First-principles data

At the r2SCAN+rVV10 level, monoclinic RbS8Sn4 (C2/m) shows a rubidium 4p occupation number per atom of 6.0, an occupied Rb 4p band center relative to the Fermi level of -11.91 eV, a tin 5s occupation number per atom of 1.3, an occupied Sn 5s band center relative to the Fermi level of -9.02 eV, a tin 5p occupation number per atom of 1.9 and a sulfur 3p occupation number per atom of 4.6.
At the r2SCAN meta-GGA level, hexagonal AgAl3Pa2 (P63/mmc) shows an average Bader volume per Pa atom of 24.2 Å³, an average Bader volume per Ag atom of 23.9 Å³ and an average Bader volume per Al atom of 15.7 Å³.
According to r2SCAN meta-GGA, tetragonal Al4Co5Ge (P4/mmm) has a calculated bandgap of 0.0 eV.
At the r2SCAN meta-GGA level, hexagonal CGeNbTi (P-6m2) shows an unscreened free-carrier plasma energy ħω_p of 4.82 eV, a smallest principal Drude plasma energy ħω_p of 3.69 eV, a first (lowest) plasmon energy of 20.81 eV, an α_s (opaque sample) of 44 %, a visible light transmittance of a 10 nm film of 29 % and a hyperbolic bandwidth of 0.00 eV.